DFT results

Formula	Space group	Case	Method	Remark	Result
monoclinic Cd3Hg2S2Te3	No. 8	+3% equibiaxial strain in (001), other strain components zero	LDA	doubtful	energy relative to the unstrained cell 17.18 meV/atom
ferroelectric orthorhombic HfO2	-	under uniaxial strain of +1% in the [100] direction	GGA-PBE	-	energy relative to the unstrained cell 0.895 meV/atom; uniaxial stress, positive in tension 2.771 GPa
cubic AgCs2I6Lu	No. 225	+2.25% [110]/[001] shear strain	revPBE+D3(BJ)	-	energy relative to the unstrained cell 0.270 meV/atom; shear stress 0.137 GPa
monoclinic BaO6SrTi2	No. 8	+1.5% [100]/[010] shear strain	WC	-	energy relative to the unstrained cell 0.361 meV/atom; shear stress 0.689 GPa
monoclinic NbO10Sb2Ta	No. 6	biaxially strained by -2.4% in the (001) plane	GGA-PBEsol	-	energy relative to the unstrained cell 10.79 meV/atom; mean in-plane stress, positive in tension -4.633 GPa
CdZn5S5Se	P3m1	-1% biaxial strain in the (11-20) plane	Stillinger-Weber (force field)	-	energy relative to the unstrained cell 1.842 meV/atom; mean in-plane stress, positive in tension -1.428 GPa
In4P3As	R-3m	-0.8% biaxial strain in the (10-10) plane	GFN1-xTB (tight binding)	-	energy relative to the unstrained cell 0.825 meV/atom; mean in-plane stress, positive in tension -0.905 GPa
zinc-blende GeSi	-	biaxially strained by +1.2% in the (110) plane	PET-OMAD-S (machine-learned potential)	-	energy relative to the unstrained cell 2.994 meV/atom; mean in-plane stress, positive in tension 1.884 GPa
trigonal AgGa2LiO4	No. 156	[0001] axis strained by +2.4%, remaining dimensions unchanged	GGA-PBEsol	-	energy relative to the unstrained cell 2.709 meV/atom; uniaxial stress, positive in tension 3.252 GPa
orthorhombic Au2In3Pd	No. 65	biaxially strained by -3% in the (100) plane	GGA-PBEsol	doubtful	energy relative to the unstrained cell 15.00 meV/atom
marcasite-type FeSe2	Pnnm	+2% biaxial strain in the (010) plane, other dimensions held	LDA+U	-	energy relative to the unstrained cell 11.56 meV/atom; mean in-plane stress, positive in tension 5.712 GPa
TiO2	Fd-3m	+2.4% biaxial strain in the (001) plane	GGA-PBEsol	-	energy relative to the unstrained cell 5.202 meV/atom; mean in-plane stress, positive in tension 1.506 GPa
B2 AuZn	Pm-3m	-1% biaxial strain in the (001) plane	GGA-PBEsol	doubtful	energy relative to the unstrained cell -1.503 meV/atom
L12 MnNi3	Pm-3m	-2.25% biaxial strain in the (001) plane, other dimensions held	SevenNet-l3i5 (machine-learned potential)	-	energy relative to the unstrained cell 14.12 meV/atom; mean in-plane stress, positive in tension -9.190 GPa
trigonal Ge3Si2Sn	No. 156	biaxially strained by +2% in the (0001) plane	GFN1-xTB (tight binding)	-	energy relative to the unstrained cell 7.604 meV/atom; mean in-plane stress, positive in tension 2.416 GPa
tetragonal MgO2Zn	No. 115	biaxially strained by -1.6% in the (110) plane	PET-OMat-S (machine-learned potential)	-	energy relative to the unstrained cell 2.301 meV/atom; mean in-plane stress, positive in tension -1.916 GPa